Calculated properties

- non-crystalline SiO$_2$ with 4.1 surface OH groups per square nanometer, reaction O-H* + RuO4 → O-RuO3(OH)* at a full inhibitor layer of HCOOH (bound by HCOOH + OH* → CHO2* + H2O; 4.1 per nm²), less one molecule per cell,, surface cell area 1.45 nm², p = 10 Pa: transition-state theory on r2SCAN+rVV10 (remark: not checked against measurements; one patch of a glass that a learned potential made; the product can fall back, so it assumes a further step that takes 1 s; the slab has a lower form; with estimated vibrations) log10 of the site-normalized net reaction rate in s⁻¹ at 150 °C, with competing channels neglected -22.2, log10 of the site-normalized net reaction rate in s⁻¹ at 250 °C, with competing channels neglected -20.3, log10 of the site-normalized net reaction rate in s⁻¹ at 350 °C, with competing channels neglected -18.9
- amorphous InGaZnO4 (cooled at 3 K/ps), Ga atom (bonded to 4 O; 3.91 Å from the defect) at an O vacancy (charge 0; the missing O was bonded to 2 In, 1 Ga and 1 Zn; nearest metals Ga at 1.5 Å, Zn at 1.8 Å, In at 2.0 Å, In at 2.5 Å and Zn at 3.3 Å): HSE06 on r2SCAN geometries (remark: such values missed their lab check; a learned potential made the glass) C_Q(⁷¹Ga) -21.9 MHz
- Ag$_2$SrSi$_2$ (space group I4/mmm, #139), DFT-r2SCAN optimised crystal structure: r2SCAN + spin-orbit coupling resistivity–mean free path product for transport along a, constant-λ approximation 17.5 ×10⁻¹⁶ Ω m², product of bulk resistivity and electron mean free path for current along c, with constant mean free path 12.5 ×10⁻¹⁶ Ω m², resistivity scaling figure of merit ρλ (constant-λ approximation, from orientation-averaged σ) 15.5 ×10⁻¹⁶ Ω m²
- reaction Co(Me-amd)* → Co(CH3NC(CH3)NCH2)* + H* on Co(0001), Me-amd: N,N'-dimethylacetamidinate: rev-vdW-DF2 (remark: this method missed its lab check) forward activation barrier from the adsorbed reactant 0.58 eV
- ordered Hf$_{0.5}$Zr$_{0.5}$O$_2$ (space group Pc, #7), Ga at the Hf position, N↑ − N↓ equivalent to 1 μB at q = 0 and 0 μB at q = -1: HSE06 (remark: the same atoms are lower as another defect; such energies were too low in their lab check) vertical photoluminescence energy for electron capture at charge 0 3.35 eV
- Mo (110), bare, HfCl4 adsorbed on a full inhibitor layer of 3-hexyne (bound by hexyne → C6H9* + ½ H2; 3.3 per nm²), less one molecule per cell,, surface cell area 1.54 nm², p = 10 Pa: transition-state theory on rev-vdW-DF2//r2SCAN+rVV10 (remark: not checked against measurements; it binds more strongly between the inhibitors; with estimated vibrations) common logarithm of the fraction of sites occupied by the intact molecule at equilibrium at 250 °C, disregarding reactions -9.2
- Cl adsorbed on Al-terminated NiAl(100) (CsCl structure, one adatom per cell), surface cell area 131 Å²: LAK + Boltzmann transport (remark: the same calculation in r2SCAN missed its lab check on pure metals) surface diffuseness 1 − p (0 = fully specular) 0.066, one surface's contribution to (ρ − ρ$_0$)d in a thick film 0.74 μΩ cm nm, non-specular (diffuse) scattering cross section per defect 5.8 Å², defect contribution to resistivity times film thickness, relative to the clean surface and normalized to 1 defect/nm² 0.66 μΩ cm nm
- antipolar orthorhombic (Pbca) HfO2 with Zr on 75% of the cation sites, with the dopants filling adjacent cation planes in turn, normal to the polar phase's b axis, stress-free, Zr24Hf8O64 cell: PBEsol (remark: not checked against measurements) total energy difference with respect to the polar Pca2_1 polymorph -12.6 meV per formula unit
- Ag$_2$Y (space group I4/mmm, #139), DFT-r2SCAN optimised crystal structure: HSE06 + Boltzmann transport with a constant relaxation time (remark: the same calculation in r2SCAN missed its lab check on Hall coefficients for a constant mean free path) ordinary low-field Hall coefficient R$_H$ for B ∥ a at 295 K (negative for electrons) -3.67 ×10⁻¹⁰ m³/C, weak-field ordinary Hall constant at 295 K for a c-axis field (positive if hole-like) 1.15 ×10⁻¹⁰ m³/C, 295 K ordinary Hall coeff. (low field, avg. over directions, − for electrons, + for holes) -2.06 ×10⁻¹⁰ m³/C
- a-InGaZnO (In:Ga:Zn = 2:2:1), In atom (bonded to 6 O; 3.86 Å from the defect) at interstitial H (charge +1; as a hydroxyl; nearest metals Ga at 2.4 Å, Ga at 2.4 Å, In at 2.9 Å, In at 3.1 Å and Ga at 3.1 Å): LAK on r2SCAN geometries (remark: such values missed their lab check, which had only other elements; a learned potential made the glass) C_Q (e²qQ/h) of ¹¹⁵In 122 MHz
- cleavage of the RuO$_2$–F bond in gas-phase RuO$_2$F: B2GP-PLYP-D3(BJ)//ωB97X-D3(BJ) (remark: not checked against measurements) energy required to break the bond at T = 0 K 4.16 eV
- nickel-doped HfO$_2$ in the polar Pca2_1 phase, Ni on 9.38% of cation sites with compensating V_O on 4.69% of O sites, cell relaxed to zero stress, single Hf$_{29}$Ni$_3$O$_{61}$ SQS, all units switched together through Pbcm, oxygen penetrating the cation planes: LDA (remark: not checked against measurements) switching barrier E$_b$ 148.6 meV per formula unit, energy of the polarization-reversed state with respect to the starting state, for a fixed dopant arrangement 41.2 meV per formula unit
- amorphous oxide of Ga and Zn in the atomic ratio 1:1, Zn atom (bonded to 4 O; 3.47 Å from the defect) at an O vacancy holding one H (charge -1; as H on metal; the missing O was bonded to 2 Ga and 2 Zn; nearest metals Zn at 1.9 Å, Ga at 2.1 Å, Ga at 2.1 Å, Zn at 2.2 Å and Zn at 3.2 Å): r²SCAN (remark: such values missed their lab check; a learned potential made the glass; metals trap two of the electrons, and in HSE06 such forms are almost never as stable as charge +1) ⁶⁷Zn quadrupole coupling C_Q (eQV_zz/h) -12.3 MHz, asymmetry parameter η of the electric field gradient tensor 0.80
- gaseous AlH(NH2), name: amidohydridoaluminium: ωB97X-D3(BJ) vibrational zero-point energy 0.845 eV, ω$_{min}$ (harmonic) 413 cm-1, highest ν$_{harm}$ 3694 cm-1
- HfO$_2$ on (001) Si with a nitrided SiO$_2$ IL, O atom (bonded to 2 Si at 1.62 to 1.63 Å with an angle of 123°; 2.1 Å into the amorphous SiO2 from the Si/SiO2 interface at the channel's upper face) in a stack: PBEsol ΔSCF on HSE06 geometries (remark: atoms' shifts narrowly missed their lab check; one small model of the interface) ΔE$_B$(O 1s) relative to the average inside the amorphous SiO$_2$ on the upper channel face -0.26 eV, initial-state contribution to the O 1s core-level shift relative to the mean line position inside the amorphous SiO$_2$ on the upper face of the channel -0.22 eV, O 1s final-state shift vs. the mean peak position inside the a-SiO$_2$ on the channel's top face -0.04 eV
- AlN(10-10), with one NH2 on each top Al and one H on each top N, after replacing 4.3 NH2 per nm² by F, lateral cell area of 0.93 nm²: r2SCAN+rVV10 initial mean Bader charge of surface Al later bonded to 1 added F 2.51 e, mean net atomic charge (Bader) after modification, surface Al with 1 added F neighbors 2.53 e, starting mean length of the surviving Al–N back bonds at surface Al to which 1 added F will be bonded 1.898 Å, average backbond length to N after the modification for surface Al bound to 1 of the added F (intact backbonds only) 1.884 Å